elementary step CNH* + * → CN* + H* on Ni(111) by harmonic transition-state theory on optB88-vdW//rev-vdW-DF2 (remark: the same calculation in rev-vdW-DF2 missed its lab check on barriers) => log10 k_fwd (s⁻¹) at 200 °C 2.7, log10 k_fwd (s⁻¹) at 300 °C 4.4, log10 k_fwd (s⁻¹) at 400 °C 5.7, log10 of the reverse reaction rate per site in s⁻¹ at unit coverages and 300 °C 5.2
hydroxylated monoclinic-phase HfO2 (-111), OH site density 2.3 per nm² terminal plus 2.3 per nm² bridging, reaction O-H* + Ir(acac)3 → O-Ir(acac)2* + Hacac (first ligand exchange), 1.31 nm² surface cell by HSE06-D3(BJ)//r2SCAN+rVV10 (remark: not checked against measurements; a structure isn't fully relaxed; that state lies past the path's highest saddle) => adsorption energy before reaction (negative if bound) -2.46 eV
gaseous Nb(OH)2, name: dihydroxoniobium by ωB97M-V without VV10//ωB97X-D3(BJ) (remark: not checked against measurements) => orientationally averaged static electronic polarizability 9.72 Å³
reaction Me-amd* → CH3NC(CH3)NCH2* + H* on Ru/Si-terminated CsCl-type RuSi(110), Me-amd: N,N'-dimethylacetamidinate by r2SCAN+rVV10//rev-vdW-DF2 (remark: the same calculation in rev-vdW-DF2 missed its lab check) => forward activation barrier from the adsorbed reactant 1.07 eV
GaAs (F-43m), 90° Shockley partial, Burgers vector 1/6⟨112⟩, line along ⟨110⟩, glide plane (111), core structure: glide set, with the single-period reconstruction, dipole array with cores 20 Å apart by r2SCAN meta-GGA (remark: this method missed its lab check; the cell has little or no gap, so it may not be converged) => relative core energy ΔE_core (vs the r2SCAN ground-state core, mean of As and Ga cores) 0.042 eV/Å
C-doped t-HfO2 (P42/nmc, 6.25% C on cation sites), zero pressure, one Hf30C2O64 SQS by DFT-LDA (remark: not checked against measurements; the tetragonal cell is distorted, and is tetragonal only on average) => smallest pseudocubic lattice constant 4.998 Å, middle pseudocubic lattice parameter 5.052 Å, longest pseudocubic lattice parameter 5.104 Å
amorphous 2:1:3 indium-gallium-zinc oxide, Ga atom (with a share of the trapped electrons; neighbours O at 1.89, 1.93 and 1.96 Å; nearest metal In at 2.83 Å; 1.55 Å from the defect) at an O vacancy (charge 0; the missing O was bonded to 1 In, 2 Ga and 1 Zn; nearest metals Ga at 1.5 Å, In at 1.9 Å, Zn at 2.0 Å, Ga at 2.4 Å and In at 3.2 Å) by r2SCAN ΔSCF (remark: not checked against measurements; a learned potential made the glass) => XPS chemical shift ΔEb of the Ga 2p level relative to its mean in the defect-free film -0.50 eV
SiH2F2 adsorbed on Si-terminated NbSi2(10-12) by rev-vdW-DF2 (remark: this method missed its lab check on binding energies; some starts fell apart, so it may be short-lived) => harmonic Gibbs free energy of adsorption at 10 Pa and 200 °C 0.40 eV, harmonic Gibbs free energy of adsorption at 10 Pa and 300 °C 0.66 eV, harmonic Gibbs free energy of adsorption at 10 Pa and 400 °C 0.91 eV
pristine C54-TiSi2(001), reaction Hf(NMe2)4 → Hf(NMe2)3* + NMe2* (Hf(NMe2)4 = tetrakis(dimethylamido)hafnium) at a full inhibitor layer of bis(dimethylamino)dimethylsilane (bound by SiMe2(NMe2)2 → SiC4H12N* + C2H6N*; 1.3 per nm²), lateral cell area 1.57 nm², under 10 Pa of gas by transition-state theory on optB88-vdW//r2SCAN+rVV10 (remark: not checked against measurements; a product has no bond to the surface, and might desorb; the inhibitors move aside, over an unknown barrier; the product can fall back, so it assumes a further step that takes 1 s; the slab has a lower form; with estimated vibrations) => log10 of the net turnover frequency in s⁻¹ at 150 °C, neglecting competing reactions -39.0, log10 of the net turnover frequency in s⁻¹ at 250 °C, neglecting competing reactions -35.2, log10 of the net turnover frequency in s⁻¹ at 350 °C, neglecting competing reactions -32.6
gaseous SiHClI2, name: chlorodiiodosilane by ωB97X-D3(BJ) => θ(H–Si–I) 109 °, I–Si–I interatomic angle 110 °
Al(CH3)3I adsorbed on Cu(111) by r2SCAN+rVV10//rev-vdW-DF2 (remark: the same calculation in rev-vdW-DF2 missed its lab check; an adsorbate has partly split) => ΔE_form (ref. Al(s), CH4(g), HI(g), H2(g)) -0.52 eV
polar orthorhombic (Pca21) ZrO2 with Ti on 6.25% of the cation sites, clamped to the polar phase's (111) plane at -1% biaxial strain, in its own lowest orientation, one quasi-random Zr30Ti2O64 cell by r2SCAN+rVV10 => crystal volume per cation-sublattice site 33.18 Å³, mean biaxial stress (tension positive) -3.9 GPa
gaseous Ag(C2H4), name: (ethylene)silver by binary-encounter-Bethe (BEB) theory on Hartree-Fock orbitals with an ωB97M-V threshold (remark: not checked against measurements; Hartree-Fock's electronic state may differ from DFT's) => electron-impact TICS at 50 eV 10.1 Å², electron-impact TICS at 70 eV 10.6 Å², electron-impact TICS at 100 eV 10.3 Å², electron-impact TICS at 200 eV 8.33 Å², electron-impact TICS at 500 eV 5.05 Å², electron-impact TICS at 1000 eV 3.11 Å²
hafnon (HfSiO4), Zn_Hf defect, lowest formation energy configuration for each q by DD-r2SCAN (remark: not checked against measurements) => lowest principal elastic dipole moment at charge -2 and EF = Ev (positive sign: defect expands the lattice) 1.5 eV, second-largest principal value of the elastic dipole tensor Pij at q = -2 with the Fermi level at the valence band edge (positive sign for expansion) 1.5 eV, largest principal value of the elastic dipole tensor in charge state -2 with the Fermi level at the VBM (positive for lattice expansion) 9.5 eV
reaction Sc(CH3NC(CH3)NCH2)* → Sc* + CH3NC(CH3)NCH2* on Al/Sc-terminated Al3Sc(111) precovered with 12.1 N per nm², surface cell area 1.16 nm² by r2SCAN+rVV10//rev-vdW-DF2 (remark: the same calculation in rev-vdW-DF2 missed its lab check on clean surfaces' barriers; the surface itself rearranges; the layer rearranges into a higher form than its reference, and a lower one may exist; the layer has a lower arrangement that the search missed; counts from the reactant's rearranged layer; the top may be too high, as its layer is in a higher form than the reactant's; may include a further rebuilding of the surface; only an estimate, as no saddle converged) => transition-state energy relative to the separately adsorbed products 2.09 eV
O-site F dopant in amorphous InGaZnO (In/Ga/Zn = 2/1/1), site average, EF at the conduction-band edge, referenced to ½F2 and ½O2 by DD-PBE0 (remark: a learned potential made the glass; not checked against measurements; some sites trap no further electrons) => energy required to form the defect in charge state +1 -0.51 eV